{"compound": "ordered SrPd₂P₀.₅As₁.₅", "space_group": "No. 115", "method": "AM05", "density of states within about 0.4 eV of the Fermi energy [states/eV per atom]": 0.508}
{"compound": "BaPd₂P", "space_group": "No. 141", "method": "rMS-RPBEl", "density of states within about 0.4 eV of the Fermi energy [states/eV per atom]": 0.373}
{"compound": "Ti5In3", "space_group": "P63/mcm", "system": "Mg substituting for In, 1 in 12", "method": "DFT-LDA", "density of states within about 0.4 eV of the Fermi energy [states/eV per atom]": 1.291}
{"compound": "LaPtIn3", "space_group": "I4mm", "system": "Sn substituting for In (9-fold site), 1 in 15", "method": "r²SCAN+D3(BJ)-ATM", "density of states within about 0.4 eV of the Fermi energy [states/eV per atom]": 0.430}